DFT results

monoclinic HfO2 (P21/c, monoclinic), vacancy on the Hf sublattice neighboring a vacancy on the O sublattice (V_Hf–V_O), charge -3, spin 1/2, on the O site with 3 Hf at a mean 2.08 Å, about C1 symmetry, nucleus: O with 4 Hf at 2.15 to 2.23 Å, 2.23 Å from the atom with the most spin by DD-PBE0 on HSE06 geometries (remark: the sign means little, as η is near 1) → ¹⁷O quadrupole coupling constant -0.63 MHz
alpha-quartz SiO2 (P3221, trigonal), Si-site B (B_Si), charge 0, spin 1/2, about C1 symmetry, nucleus: O with 2 Si at 1.60 to 1.62 Å, 2.59 Å from the atom with the most spin by r2SCAN on HSE06 geometries → ¹⁷O quadrupole coupling constant -4.99 MHz, spin-up minus spin-down electron count in the atom's Voronoi cell 0.058 electrons
sapphire (Al2O3), Al-site C neighboring an O interstitial (C_Al–O_i), charge 0, spin 1/2, about C1 symmetry, nucleus: O with 3 Al at 1.82 to 1.88 Å and 1 O at 1.84 Å, with the most spin by r2SCAN on HSE06 geometries (remark: this charge is never the stable one) → ¹⁷O quadrupole coupling constant -7.20 MHz, spin-up minus spin-down electron count in the atom's Voronoi cell 0.555 electrons